HSE06 hybrid DFT gives CuAuSr₂(010) surface (space group No. 11) (6.7 Å film) a near-Fermi-level density of states (DOS, window half-width ≈ 0.2 eV) of 0.429 states/eV per atom. HSE06 hybrid DFT predicts that the (100) surface of ZrCoPt2 (space group I4/mmm) (7.8 Å film) has a near-Fermi-level density of states (DOS, window half-width ≈ 0.2 eV) of 0.380 states/eV per atom, a DOS spin polarization near E_F of -31.22 % and a highest spin moment of any atom of 2.206 μ_B.